First-principles data

Within r²SCAN, Si on one Ru site paired with Cl displaced from the center of a second, vacant Ru site in ruthenium in P6₃/mmc (cell with 96 lattice sites, actual separation 3.70 Å, nominal site separation 4.27 Å, 3 bridging host atoms, Cl 3-fold coordinated to Ru) is found to have a change in relaxation volume upon pair formation of 0.1 Å3, a maximum displacement d_max of the host atoms of 0.07 Å, a Si Bader charge of 0.34 e, a minimum Si-Ru distance of 2.64 Å, a Si off-site displacement of 0.00 Å and a Cl Bader charge of -0.46 e.